Computed values

crystal, symmetry, case, functional, result, measured
technetium iridium silicide (TcIrSi3), Pbcn, -, DFT-r2SCAN, bulk modulus B 225 GPa, -
ilmenite-type LiNbO3, -, -, DFT-HSE06, computed energy band gap 5.61 eV, "LiNbO3 (trigonal, R3c): band gap 4.0 eV"
potassium sodium oxide (KNaO2), P63/mmc, (0001) surface plane, DFT-r2SCAN, surface energy γ 0.61 J/m^2, -
calcium tantalum oxide (Ca3Ta2O8), I41/a, -, DFT-r2SCAN, V/N 13.1 Å3/atom, -